DFT results

With r2SCAN meta-GGA, we obtain for C on As's site at the Ga core of the perfect 60° dislocation in gallium arsenide GaAs in No. 216 (Burgers vector 1/2⟨110⟩, line along ⟨110⟩, glide plane (111), core structure: glide set, with a 5/7 ring and a single period, one defect per 16.0 Å of line) a nearest-neighbor distance of C at the dislocation core, charge state -1 of 1.98 Å, a Löwdin charge on C at the dislocation core in charge state -1 of -0.78 e, a lowest-energy site to core center distance (q = -1) of 3.3 Å and an excess Voronoi cell volume in the defect-free core at its preferred segregation site (charge state -1) of -5.9 %.
With r2SCAN meta-GGA, we obtain for interstitial C at the perfect screw dislocation in Si in No. 227 (Burgers vector 1/2⟨110⟩, line along ⟨110⟩, core structure: glide set, reconstructed with a double period, one defect per 15.4 Å of line) a nearest-neighbour distance of C in the bulk, charge state 0 of 1.73 Å, a Löwdin partial charge of C in the bulk for the 0 charge state of -1.02 e and a bulk defect relaxation volume (q = 0) of 7.9 Å³.
With RPBE, we obtain for interstitial C at the basal ⟨a⟩ edge dislocation in Co in No. 194 (Burgers vector 1/3⟨11-20⟩, line along ⟨1-100⟩, glide plane (0001), one defect per 8.7 Å of line) a shortest interatomic distance to C in the bulk crystal of 1.86 Å, a Lowdin charge of C, bulk of -0.98 e and a Hirshfeld moment on the C atom in the bulk crystal of 0.07 μ_B.
Calculations on interstitial C at the 1/2⟨110⟩ 60° dislocation in Ir in No. 225 (Burgers vector 1/2⟨110⟩, line along ⟨110⟩, glide plane (111), one defect per 8.1 Å of line) with GGA-PBEsol yield a shortest bond length of C at the dislocation core of 1.92 Å, a Löwdin Q(C), core site of -0.61 e, a distance from the dislocation core center to the most stable site of 5.6 Å and an excess Voronoi volume of its most stable site in the clean dislocation core of 5.2 %.